Calculated properties

Within r²SCAN, Nd(OH)3 (P63/m) is found to have a high-frequency dielectric constant ε∞ of 3.16, a refractive index of 1.78, a linear birefringence of 0.059, a normal-incidence reflectance below the band gap of 0.078, an electronic polarisability of 6.69 Å³ per formula unit and a maximum polar LO phonon wavenumber of 3805 1/cm. Within r²SCAN, HfLa2MgO6 (P21/c, monoclinic) (at 600 K) is found to have a force from third-order IFCs as % of that from second-order IFCs at classical thermal displacements of 20, a four-phonon share of heat-carrying phonon scattering in per cent of 10 and a percentage of lattice thermal conductivity from wave-like tunnelling of 27. Within r²SCAN, CuLa3O6 (P2/m, monoclinic) is found to have a Raman shift Δν̃ of the most intense peak of 596 1/cm, a strongest Raman peak area as % of total spectral area of 43, a Raman scattering efficiency of the most intense mode of 3100 ×10⁻⁹ per cm per sr, a sum of the scattering efficiencies of all Raman lines of 7300 ×10⁻⁹ per cm per sr and an average electronic contribution to the dielectric constant of 5.30. Within HSE06 + SOC, IrScSi (Pnma, orthorhombic) is found to have an equilibrium electron-hole pair density of the undoped crystal at 300 K of 2.6e+20 cm⁻³, an equilibrium electron-hole pair density of the undoped crystal at 600 K of 3.4e+20 cm⁻³ and an equilibrium electron-hole pair density of the undoped crystal at 900 K of 4.5e+20 cm⁻³. BaLaGaO4 (P212121) was studied in r²SCAN, where its maximum polar LO phonon wavenumber equals 703 1/cm. Ba3Lu4O9 (R32) was studied in r²SCAN, where its high-frequency dielectric constant ε∞ equals 4.03, its refractive index equals 2.01, its linear birefringence equals 0.044, its normal-incidence reflectance below the band gap equals 0.112, its electronic polarisability equals 31.0 Å³ per formula unit and its maximum polar LO phonon wavenumber equals 690 1/cm. Within r²SCAN+rVV10, S2TlTm (R-3m, rhombohedral) is found to have a square root of the per-axis mean-square displacement (MSD) of Tl at 298 K of 0.148 Å, a square root of the per-axis mean-square displacement (MSD) of Tm at 298 K of 0.086 Å and a square root of the per-axis mean-square displacement (MSD) of S at 298 K of 0.092 Å. Ca2FeNbO6 (P21/c, monoclinic) was studied in r²SCAN+U (remark: without LO-TO splitting), where its highest phonon wavenumber at q = 0 (without LO–TO splitting) equals 791 1/cm.